Computed values

1. B$_{2}$CSe in P3m1: rev-vdW-DF2 (remark: without LO-TO splitting) highest Γ-point phonon frequency 952 1/cm
2. LaVO3 in Pm-3m: DFT-PBEsol D$_{calc}$ 6.981 g/cm^3, mean nearest-neighbour (NN) spacing 2.078 Å, unit-cell parameter a 3.839 Å, mean bond length between the La site and its 12 nearest neighbours 2.715 Å [measured: a = 3.91 Å (perovskite)]
3. W7Mo in P-4m2, +2% uniaxial strain along [110], other dimensions held: DFT-PBEsol strain energy E$_{s}$ 9.275 meV atom⁻¹, uniaxial normal stress (compression negative) 9.191 GPa
4. Al$_{3}$B$_{4}$N$_{7}$ in Cm, at 8 GPa: HSE06@PBE calculated minimum direct band gap 4.170 eV
5. CdSnO$_{2}$ in P4/nmm, same cell size and shape as ZnSnO$_{2}$: PBE+D3(BJ) mean nearest-neighbour (NN) spacing 2.205 Å, mean bond length between the Cd site and its 4 nearest neighbours 2.195 Å
6. Ruddlesden-Popper Ba2SnO4 in I4/mmm, -3.6% biaxial strain in the (001) plane, other dimensions held: CHGNet 0.3.0+D3(BJ) (machine-learned potential) strain energy E$_{s}$ 34.71 meV atom⁻¹, direction-averaged in-plane stress σ$_{ip}$ (positive for tension) -10.61 GPa
7. Fe$_{2}$PtPdNi$_{8}$ in Pm, under uniaxial strain of -1.5% in the [001] direction: DFT-PBE DOS within ~0.4 eV of E$_{F}$ 1.085 states/eV per atom, degree of spin polarisation around E$_{F}$ -55.61 %, maximum atom-resolved spin moment 2.947 μB, strain energy E$_{s}$ 1.559 meV atom⁻¹, uniaxial normal stress (compression negative) -2.593 GPa
8. Y$_{6}$ScGaN$_{8}$ in C2/m: DFT-PBEsol minimum distance from N to its nearest neighbors 2.245 Å, longest N–X distance (X = first-shell neighbor) 2.439 Å